With r2SCAN+rVV10, we obtain for an O dangling bond (backed by one Si) with added H near the interface of amorphous SiO2 on monolayer MoS2 (within non-crystalline SiO2, 0.7 Å from interface no. 2) (remark: one site in one model; includes a wider rearrangement of the stack; a lower structure may be missing; the same calculation in HSE06 missed its lab check) a binding energy (positive if bound) relative to interstitial H 5.1 Å into the amorphous SiO2 (Fermi level at mid-gap of monolayer MoS2) of 3.26 eV and a binding energy (positive if bound) relative to interstitial H 5.1 Å into the amorphous SiO2 (Fermi level at the CBM of monolayer MoS2) of 2.99 eV.